PET-OMAD-S (machine-learned potential) run on orthorhombic GeSi5 (Imm2, #44), at 4 GPa finished: volume = 19.5 Å³/atom
SCAN run on monoclinic In3GaP3As (Pm, #6), at 6 GPa finished: calculated smallest direct gap = 1.125 eV
SevenNet-0 (machine-learned potential) run on triclinic Bi4Al3GaO12 (P-1, #2), on the lattice of Y4Al3GaO12 finished: lowest optical phonon at the zone centre (negative if imaginary) = 60.47 cm⁻¹
DFT (r2SCAN) run on orthorhombic NaAlSTe (I212121, #24) finished: static dielectric constant = 8.0
hybrid DFT (HSE06) run on Cs2RbTlF4 (P2/m) finished: calculated smallest direct gap = 5.597 eV
PET-MAD-S 1.6 (machine-learned potential) run on trigonal Pb5CdSe3Te3 (P3m1, #156) finished: shear modulus (Hill average) = 16.45 GPa, Young's modulus (Hill average) = 43.95 GPa, elastic constant C11 = 59.55 GPa, elastic constant C12 = 36.92 GPa, elastic constant C13 = 36.07 GPa, elastic constant C33 = 64.72 GPa
hybrid DFT (HSE06) run on tetragonal KLi2SbS4 (I-42m, #121), +3% shear strain between [110] and [001] finished: calculated smallest direct gap = 3.286 eV
DFT (r2SCAN) run on trigonal In3Al3N2Sb4 (P3m1, #156) finished: density of states within about 0.4 eV of the Fermi level = 0.191 states/eV per atom
DFT (r2SCAN) run on trigonal Mg3Sn3S4Se2 (P3m1, #156) (remark: without LO-TO splitting) finished: highest zone-center phonon = 334 cm-1
PBEsol+SOC run on rhombohedral FeAuF6 (R-3, #148) finished: largest spin moment on one atom = 3.732 μB, largest orbital moment on one atom, in size = 0.349 μB
PET-MAD-S 1.6 (machine-learned potential) run on rhombohedral GaAlB2N4 (R3m, #160), +2% biaxial strain in the (0001) plane finished: volume = 8.6 Å³/atom
DFT (r2SCAN) run on K2MnH5 (P4/mmm) (remark: not the ground state; doubtful: it relaxed to a cell whose proportions differ from the given one's by over 8%) finished: calculated band gap = 0.81 eV